Simulation summary

DFT (PBE) run on SiO2 (silica) (P6322, no. 182), +2.4% biaxial strain in (0001), no Poisson relaxation finished: minimum optical phonon frequency ω_min at the Γ point (imaginary modes negative) = -25.96 cm-1
PET-OMat-S (machine-learned potential) run on ZnCdMg2S4 (Pm, no. 6) finished: minimum optical phonon frequency ω_min at the Γ point (imaginary modes negative) = 55.88 cm-1
PET-OMat-S (machine-learned potential) run on AlInScN3 (Imm2, no. 44) finished: minimum optical phonon frequency ω_min at the Γ point (imaginary modes negative) = -158.5 cm-1
PET-MAD-S 1.6 (machine-learned potential) run on Zr2TaNbSi4 (Pmmm, no. 47) finished: minimum optical phonon frequency ω_min at the Γ point (imaginary modes negative) = -122.5 cm-1
MACE-MPA-0 (machine-learned potential) run on NaCd (Pmmn) (remark: doubtful: it relaxed to a cell whose proportions differ from the given one's by over 8%) finished: minimum optical phonon frequency ω_min at the Γ point (imaginary modes negative) = 28.51 cm-1
GFN1-xTB (tight binding) run on HgPb3Te4 (R-3m, no. 166) finished: minimum optical phonon frequency ω_min at the Γ point (imaginary modes negative) = 56.99 cm-1
DFT (PBE) run on Al2ScInN4 (P3m1, no. 156), at a pressure of 9 GPa finished: minimum optical phonon frequency ω_min at the Γ point (imaginary modes negative) = 77.49 cm-1, average ε_∞ = 5.746
PET-MAD-S 1.6 (machine-learned potential) run on Sb2SeTe2, sheet, biaxial in-plane strain ε = +2.4% finished: minimum optical phonon frequency ω_min at the Γ point (imaginary modes negative) = 39.87 cm-1
DFT-LDA run on tausonite (strontium titanate), under uniaxial strain of -4.5% in the [111] direction finished: minimum optical phonon frequency ω_min at the Γ point (imaginary modes negative) = 65.44 cm-1, average ε_∞ = 6.394; vs lab value: unstrained SrTiO3 (perovskite, Pm-3m): electronic permittivity 5.2
MACE-MPA-0 (machine-learned potential) run on LiAlGe (F-43m) finished: minimum optical phonon frequency ω_min at the Γ point (imaginary modes negative) = 257.7 cm-1
DFT (PBE) run on Y4As3F3 (P2/m, no. 10) finished: minimum optical phonon frequency ω_min at the Γ point (imaginary modes negative) = 31.19 cm-1
SevenNet-l3i5+D3(BJ) (machine-learned potential) run on In4Se3S (Pm, no. 6) finished: minimum optical phonon frequency ω_min at the Γ point (imaginary modes negative) = 31.73 cm-1